Relaxed structures from a DFT study of Ag on Si's site at the Lomer edge dislocation in Si (Fd-3m)

They can include metastable forms and reference structures, such as a clean host or a free molecule. Learned potentials proposed many of the starting structures, and made any amorphous part.

The defect in the dipole's cell (AgSi559, charge -1), relaxed in r2SCAN:
560
Lattice="19.118 -19.3038 -1.9265 19.1181 19.3038 1.9234 0 0 15.3992" pbc="T T T"
Si 19.197 -17.247 -0.001
Si 21.214 -15.865 -0.001
Si 17.385 -15.842 -0.001
Si 15.895 -11.675 0
Si 19.629 -11.734 -0.001
Si 23.469 -11.727 -0.002
Si 12.121 -11.564 -0.002
Si 25.449 -10.362 -0.002
Si 14.044 -10.297 -0.001
Si 17.785 -10.311 -0.001
Si 21.552 -10.338 -0.002
Si 8.274 -6.478 0
Si 12.115 -6.477 0
Si 15.832 -6.304 0
Si 19.549 -6.166 -0.002
Si 23.412 -6.142 -0.002
Si 27.363 -6.024 -0.002
Si 31.284 -6.042 -0.002
Si 10.195 -5.242 0
Si 6.492 -5.027 0.001
Si 13.899 -5.025 0
Si 17.584 -4.806 -0.001
Si 21.416 -4.768 -0.003
Si 25.306 -4.715 -0.003
Si 33.344 -4.74 -0.001
Si 29.338 -4.575 -0.002
Si 9.005 -1.245 0
Si 11.387 -1.246 0.001
Si 5.412 -0.766 0.001
Si 14.98 -0.761 0
Si 1.543 -0.709 0.001
Si 18.862 -0.681 -0.002
Si 26.799 -0.707 -0.002
Si 35.908 -0.666 -0.002
Si 31.967 -0.55 -0.002
Si 22.755 -0.484 -0.015
Si 18.85 -18.592 1.925
Si 17.577 -14.484 1.923
Si 21.394 -14.493 1.923
Si 19.53 -13.103 1.923
Si 23.395 -13.131 1.923
Si 15.826 -12.988 1.926
Si 10.189 -9.025 1.921
Si 14.05 -9.011 1.923
Si 17.79 -8.971 1.922
Si 21.557 -8.943 1.921
Si 25.452 -8.924 1.922
Si 29.315 -8.924 1.923
Si 8.261 -7.754 1.925
Si 12.12 -7.755 1.923
Si 15.894 -7.62 1.923
Si 23.474 -7.553 1.919
Si 19.635 -7.545 1.919
Si 27.381 -7.476 1.921
Si 10.197 -3.995 1.925
Si 6.586 -3.725 1.926
Si 13.809 -3.723 1.925
Si 17.402 -3.445 1.92
Si 21.261 -3.363 1.899
Si 25.206 -3.308 1.919
Si 33.475 -3.342 1.925
Si 8.508 -2.48 1.925
Si 11.885 -2.48 1.926
Si 4.989 -2.101 1.926
Si 15.405 -2.096 1.924
Si 19.21 -2.03 1.918
Si 35.577 -2.022 1.924
Si 23.119 -1.919 1.887
Si 27.167 -1.94 1.938
Si 31.582 -1.902 1.927
Si 7.937 1.896 1.925
Si 12.443 1.895 1.925
Si 3.937 2.023 1.926
Si 16.438 2.028 1.927
Si 20.284 2.088 1.936
Si 34.515 2.1 1.922
Si 27.601 2.429 1.896
Si 30.998 2.485 1.927
Si 10.189 3.111 1.925
Si 6.042 3.344 1.925
Si 14.335 3.345 1.926
Si 18.27 3.451 1.931
Si 25.623 3.604 1.9
Si 32.92 3.727 1.928
Si 29.276 3.967 1.918
Si 8.256 7.488 1.925
Si 12.129 7.485 1.925
Si 16.034 7.571 1.926
Si 19.872 7.564 1.924
Si 23.611 7.607 1.922
Si 27.366 7.718 1.917
Si 10.194 8.929 1.925
Si 14.058 8.934 1.926
Si 17.953 8.959 1.924
Si 21.725 8.976 1.924
Si 25.453 8.997 1.923
Si 29.298 8.992 1.921
Si 23.683 12.989 1.924
Si 16.115 13.137 1.925
Si 19.979 13.106 1.925
Si 18.117 14.496 1.925
Si 21.931 14.485 1.925
Si 29.361 -3.15 1.957
Si 23.947 2.026 1.968
Si 22.09 3.496 1.971
Si 19.198 -17.247 3.849
Si 21.215 -15.864 3.849
Si 17.388 -15.84 3.849
Si 15.896 -11.674 3.849
Si 19.629 -11.734 3.847
Si 23.469 -11.727 3.847
Si 12.121 -11.565 3.846
Si 25.449 -10.362 3.846
Si 14.044 -10.297 3.847
Si 17.785 -10.31 3.847
Si 21.552 -10.337 3.846
Si 15.831 -6.306 3.847
Si 19.55 -6.164 3.834
Si 23.405 -6.149 3.843
Si 27.359 -6.031 3.848
Si 10.194 -5.242 3.85
Si 13.897 -5.028 3.849
Si 17.583 -4.806 3.844
Si 21.417 -4.764 3.827
Si 25.297 -4.724 3.838
Si 33.344 -4.741 3.85
Si 9.003 -1.246 3.85
Si 14.976 -0.764 3.849
Si 18.851 -0.699 3.85
Si 35.905 -0.665 3.848
Si 26.672 -0.552 3.831
Si 31.964 -0.544 3.848
Si 12.84 0.544 3.85
Si 16.782 0.672 3.849
Si 20.66 0.722 3.844
Si 34.096 0.767 3.848
Si 28.12 1.24 3.845
Si 30.502 1.243 3.847
Si 10.19 4.574 3.85
Si 6.168 4.744 3.85
Si 25.591 4.965 3.814
Si 29.299 5.223 3.839
Si 8.229 6.039 3.849
Si 23.683 6.291 3.846
Si 27.365 6.438 3.839
Si 31.22 6.462 3.844
Si 21.725 10.314 3.848
Si 25.456 10.285 3.847
Si 19.882 11.738 3.85
Si 23.615 11.675 3.849
Si 22.121 15.842 3.85
Si 20.313 17.25 3.849
Si 8.275 -6.479 3.85
Si 12.113 -6.481 3.85
Si 31.292 -6.055 3.861
Si 6.493 -5.027 3.85
Si 29.345 -4.602 3.863
Si 11.385 -1.247 3.851
Si 5.411 -0.767 3.851
Si 1.541 -0.709 3.851
Si 22.733 -0.652 3.86
Si 7.545 0.544 3.85
Si 3.604 0.668 3.851
Si 24.527 0.798 3.884
Si 14.212 4.743 3.851
Si 18.099 4.818 3.855
Si 21.89 4.847 3.873
Si 33.016 5.028 3.85
Si 12.152 6.037 3.85
Si 16.102 6.172 3.853
Si 19.953 6.221 3.865
Si 17.955 10.349 3.85
Si 14.061 10.367 3.851
Si 16.039 11.735 3.85
Si 12.139 11.817 3.851
Si 18.298 15.867 3.85
Si 18.849 -18.592 5.774
Si 17.579 -14.482 5.774
Si 21.394 -14.492 5.773
Si 19.531 -13.101 5.773
Si 23.395 -13.13 5.772
Si 15.827 -12.987 5.775
Si 10.185 -9.031 5.777
Si 14.048 -9.013 5.774
Si 17.791 -8.969 5.768
Si 21.554 -8.945 5.77
Si 25.449 -8.927 5.772
Si 29.313 -8.925 5.774
Si 8.262 -7.754 5.776
Si 12.117 -7.759 5.776
Si 15.892 -7.621 5.772
Si 23.471 -7.557 5.768
Si 19.636 -7.542 5.763
Si 27.378 -7.479 5.772
Si 10.193 -3.996 5.775
Si 6.584 -3.725 5.776
Si 13.804 -3.726 5.775
Si 17.391 -3.456 5.772
Si 21.218 -3.429 5.773
Si 25.169 -3.338 5.77
Si 33.465 -3.341 5.774
Si 29.318 -3.117 5.771
Si 8.505 -2.48 5.775
Si 11.882 -2.482 5.775
Si 4.987 -2.101 5.776
Si 15.399 -2.1 5.774
Si 19.199 -2.048 5.772
Si 23.058 -2.018 5.773
Si 35.571 -2.02 5.773
Si 27.062 -1.889 5.765
Si 31.57 -1.895 5.773
Si 7.937 1.895 5.775
Si 12.447 1.895 5.775
Si 3.937 2.023 5.775
Si 16.448 2.024 5.774
Si 20.307 2.058 5.774
Si 24.099 2.093 5.801
Si 34.52 2.101 5.773
Si 27.618 2.472 5.771
Si 30.999 2.477 5.773
Si 10.191 3.111 5.775
Si 6.042 3.344 5.775
Si 14.341 3.343 5.775
Si 18.289 3.44 5.774
Si 22.114 3.467 5.778
Si 25.694 3.716 5.775
Si 32.921 3.724 5.774
Si 29.306 3.988 5.772
Si 8.256 7.488 5.774
Si 12.128 7.485 5.775
Si 16.033 7.573 5.777
Si 19.865 7.58 5.784
Si 23.617 7.612 5.77
Si 27.37 7.725 5.764
Si 10.194 8.929 5.775
Si 14.056 8.935 5.777
Si 17.946 8.968 5.781
Si 21.727 8.978 5.773
Si 25.456 9.003 5.774
Si 29.301 8.996 5.769
Si 23.684 12.989 5.774
Si 16.114 13.138 5.775
Si 19.98 13.105 5.775
Si 18.118 14.496 5.775
Si 21.932 14.484 5.774
Si 19.198 -17.247 7.699
Si 21.215 -15.864 7.698
Si 17.388 -15.839 7.699
Si 15.899 -11.669 7.698
Si 19.629 -11.733 7.698
Si 23.468 -11.727 7.698
Si 12.122 -11.564 7.704
Si 25.447 -10.362 7.697
Si 14.045 -10.295 7.701
Si 17.789 -10.303 7.698
Si 21.551 -10.336 7.697
Si 8.273 -6.479 7.702
Si 12.111 -6.481 7.7
Si 15.826 -6.31 7.699
Si 19.532 -6.189 7.697
Si 23.4 -6.16 7.697
Si 27.354 -6.032 7.697
Si 31.279 -6.038 7.698
Si 10.193 -5.242 7.701
Si 6.492 -5.027 7.701
Si 13.894 -5.029 7.7
Si 17.578 -4.813 7.698
Si 21.395 -4.803 7.696
Si 25.292 -4.733 7.697
Si 33.339 -4.738 7.7
Si 29.319 -4.572 7.698
Si 9.003 -1.246 7.7
Si 11.385 -1.247 7.7
Si 5.41 -0.767 7.701
Si 14.976 -0.765 7.699
Si 1.54 -0.709 7.701
Si 18.85 -0.706 7.698
Si 22.729 -0.664 7.695
Si 35.904 -0.665 7.698
Si 26.671 -0.55 7.698
Si 31.96 -0.544 7.698
Si 7.545 0.544 7.7
Si 12.84 0.544 7.699
Si 3.604 0.668 7.7
Si 16.784 0.669 7.698
Si 20.66 0.713 7.697
Si 24.537 0.766 7.7
Si 34.096 0.768 7.698
Si 28.12 1.245 7.699
Si 30.503 1.246 7.7
Si 10.191 4.573 7.699
Si 6.168 4.744 7.699
Si 14.215 4.741 7.699
Si 18.109 4.809 7.698
Si 21.921 4.82 7.7
Si 25.608 5.017 7.702
Si 33.017 5.026 7.699
Si 29.309 5.232 7.699
Si 8.229 6.039 7.699
Si 12.154 6.036 7.699
Si 16.109 6.167 7.699
Si 19.97 6.202 7.7
Si 23.681 6.306 7.7
Si 27.388 6.467 7.701
Si 31.229 6.469 7.699
Si 21.729 10.313 7.7
Si 25.458 10.286 7.7
Si 14.062 10.364 7.704
Si 17.949 10.359 7.701
Si 16.035 11.741 7.701
Si 19.884 11.737 7.7
Si 23.616 11.676 7.7
Si 12.141 11.81 7.707
Si 22.119 15.841 7.7
Si 18.293 15.868 7.7
Si 20.31 17.25 7.699
Si 18.85 -18.592 9.624
Si 17.577 -14.482 9.624
Si 21.393 -14.492 9.623
Si 19.53 -13.102 9.624
Si 23.394 -13.13 9.623
Si 15.827 -12.985 9.622
Si 10.189 -9.025 9.631
Si 14.05 -9.01 9.627
Si 17.791 -8.971 9.629
Si 21.554 -8.945 9.624
Si 25.45 -8.927 9.623
Si 29.314 -8.926 9.621
Si 8.261 -7.754 9.627
Si 12.12 -7.755 9.628
Si 15.894 -7.62 9.627
Si 23.471 -7.557 9.625
Si 19.635 -7.544 9.631
Si 27.378 -7.48 9.623
Si 10.194 -3.996 9.625
Si 6.584 -3.725 9.626
Si 13.805 -3.725 9.624
Si 17.391 -3.456 9.623
Si 21.218 -3.43 9.62
Si 25.169 -3.338 9.623
Si 33.465 -3.341 9.624
Si 29.319 -3.118 9.625
Si 8.505 -2.48 9.625
Si 11.882 -2.481 9.625
Si 4.987 -2.101 9.626
Si 15.4 -2.099 9.624
Si 19.198 -2.048 9.624
Si 23.058 -2.019 9.617
Si 35.571 -2.02 9.623
Si 27.063 -1.89 9.631
Si 31.569 -1.894 9.624
Si 7.937 1.896 9.624
Si 12.446 1.895 9.624
Si 3.937 2.023 9.625
Si 16.448 2.023 9.623
Si 20.306 2.058 9.621
Si 24.099 2.092 9.599
Si 34.52 2.102 9.623
Si 27.618 2.471 9.628
Si 30.999 2.477 9.627
Si 10.191 3.111 9.624
Si 6.042 3.345 9.624
Si 14.34 3.343 9.624
Si 18.288 3.44 9.623
Si 22.114 3.466 9.621
Si 25.694 3.715 9.629
Si 32.921 3.724 9.624
Si 29.306 3.988 9.626
Si 8.255 7.487 9.624
Si 12.128 7.483 9.624
Si 16.036 7.569 9.622
Si 19.866 7.578 9.616
Si 23.618 7.61 9.631
Si 27.369 7.722 9.639
Si 10.193 8.927 9.624
Si 14.061 8.927 9.623
Si 17.947 8.967 9.619
Si 21.728 8.977 9.627
Si 25.456 9.002 9.626
Si 29.301 8.995 9.631
Si 23.682 12.989 9.625
Si 16.111 13.14 9.627
Si 19.978 13.106 9.625
Si 18.115 14.496 9.625
Si 21.93 14.485 9.625
Si 19.196 -17.247 11.549
Si 21.214 -15.864 11.548
Si 17.385 -15.841 11.549
Si 19.629 -11.734 11.549
Si 23.469 -11.727 11.548
Si 25.449 -10.362 11.549
Si 21.552 -10.337 11.549
Si 31.293 -6.056 11.535
Si 27.36 -6.032 11.546
Si 33.344 -4.742 11.546
Si 29.346 -4.603 11.532
Si 9.003 -1.246 11.55
Si 11.385 -1.247 11.55
Si 14.976 -0.764 11.548
Si 18.85 -0.699 11.546
Si 22.73 -0.656 11.53
Si 35.905 -0.665 11.548
Si 31.964 -0.543 11.548
Si 7.545 0.544 11.55
Si 12.84 0.545 11.549
Si 16.781 0.672 11.548
Si 20.658 0.722 11.549
Si 24.526 0.791 11.514
Si 34.096 0.767 11.547
Si 10.19 4.573 11.549
Si 6.167 4.744 11.549
Si 14.212 4.742 11.548
Si 18.099 4.817 11.543
Si 21.891 4.845 11.527
Si 33.018 5.03 11.546
Si 8.229 6.039 11.549
Si 12.151 6.036 11.549
Si 16.102 6.17 11.547
Si 19.953 6.219 11.535
Si 17.955 10.348 11.55
Si 14.064 10.362 11.544
Si 16.04 11.734 11.549
Si 19.882 11.738 11.55
Si 12.143 11.808 11.542
Si 22.119 15.842 11.55
Si 18.294 15.868 11.55
Si 20.31 17.25 11.549
Si 15.895 -11.675 11.551
Si 12.121 -11.564 11.552
Si 14.045 -10.297 11.551
Si 17.785 -10.311 11.551
Si 8.274 -6.477 11.552
Si 12.115 -6.477 11.551
Si 15.832 -6.305 11.552
Si 19.549 -6.167 11.559
Si 23.405 -6.15 11.55
Si 10.194 -5.242 11.551
Si 6.492 -5.027 11.551
Si 13.899 -5.025 11.551
Si 17.584 -4.806 11.552
Si 21.415 -4.767 11.564
Si 25.298 -4.726 11.555
Si 5.411 -0.766 11.55
Si 1.541 -0.709 11.55
Si 26.674 -0.554 11.566
Si 3.604 0.668 11.55
Si 28.12 1.24 11.553
Si 30.502 1.243 11.552
Si 25.588 4.957 11.593
Si 29.299 5.223 11.559
Si 23.683 6.29 11.555
Si 27.363 6.433 11.564
Si 31.221 6.462 11.552
Si 21.726 10.314 11.551
Si 25.457 10.285 11.552
Si 23.615 11.675 11.55
Si 29.361 -3.151 13.438
Si 23.94 2.016 13.43
Si 22.087 3.495 13.431
Si 18.851 -18.592 13.474
Si 17.576 -14.483 13.474
Si 21.393 -14.493 13.473
Si 19.529 -13.103 13.473
Si 23.394 -13.131 13.473
Si 15.823 -12.99 13.474
Si 10.189 -9.025 13.475
Si 14.05 -9.01 13.475
Si 17.79 -8.971 13.475
Si 21.557 -8.943 13.474
Si 25.452 -8.924 13.473
Si 29.315 -8.924 13.473
Si 8.26 -7.755 13.476
Si 12.12 -7.755 13.475
Si 15.894 -7.62 13.475
Si 23.474 -7.553 13.475
Si 19.636 -7.544 13.477
Si 27.382 -7.476 13.474
Si 10.196 -3.994 13.475
Si 6.586 -3.724 13.475
Si 13.81 -3.721 13.475
Si 17.402 -3.445 13.476
Si 21.257 -3.368 13.491
Si 25.206 -3.311 13.473
Si 33.475 -3.343 13.472
Si 8.507 -2.48 13.475
Si 11.885 -2.48 13.475
Si 4.989 -2.1 13.475
Si 15.406 -2.095 13.474
Si 19.21 -2.03 13.478
Si 35.577 -2.022 13.472
Si 23.115 -1.929 13.497
Si 27.166 -1.941 13.459
Si 31.582 -1.903 13.469
Si 7.936 1.896 13.475
Si 12.442 1.895 13.474
Si 3.936 2.023 13.475
Si 16.437 2.028 13.472
Si 20.28 2.087 13.459
Si 34.515 2.101 13.473
Si 27.602 2.427 13.504
Si 30.997 2.485 13.473
Si 10.189 3.111 13.474
Si 6.041 3.345 13.474
Si 14.334 3.345 13.474
Si 18.268 3.451 13.468
Si 25.621 3.594 13.512
Si 32.92 3.728 13.469
Si 29.276 3.967 13.48
Si 8.256 7.487 13.474
Si 12.129 7.484 13.474
Si 16.034 7.571 13.473
Si 19.872 7.564 13.475
Si 23.611 7.607 13.478
Si 27.367 7.718 13.483
Si 10.194 8.929 13.474
Si 14.058 8.933 13.473
Si 17.953 8.958 13.475
Si 21.725 8.976 13.475
Si 25.453 8.997 13.476
Si 29.298 8.992 13.477
Si 23.683 12.989 13.475
Si 16.115 13.136 13.473
Si 19.979 13.105 13.475
Si 18.117 14.496 13.474
Si 21.931 14.484 13.474
Si 7.546 0.544 15.4
Si 12.841 0.546 15.399
Si 3.605 0.668 15.4
Si 16.784 0.68 15.399
Si 20.653 0.776 15.396
Ag 24.809 0.765 15.401
Si 34.097 0.761 15.397
Si 28.148 1.159 15.4
Si 30.528 1.252 15.399
Si 10.19 4.574 15.399
Si 6.168 4.743 15.399
Si 14.212 4.742 15.399
Si 18.101 4.814 15.399
Si 21.916 4.804 15.401
Si 25.577 4.955 15.402
Si 33.013 5.024 15.398
Si 29.3 5.222 15.399
Si 8.229 6.039 15.399
Si 12.152 6.037 15.399
Si 16.104 6.171 15.399
Si 19.973 6.193 15.399
Si 23.676 6.287 15.399
Si 27.358 6.424 15.399
Si 31.22 6.461 15.398
Si 17.954 10.349 15.399
Si 21.725 10.313 15.399
Si 25.456 10.284 15.399
Si 14.061 10.367 15.399
Si 16.039 11.735 15.399
Si 19.882 11.737 15.399
Si 23.614 11.675 15.399
Si 12.139 11.816 15.398
Si 22.121 15.842 15.399
Si 18.298 15.867 15.399
Si 20.313 17.25 15.399
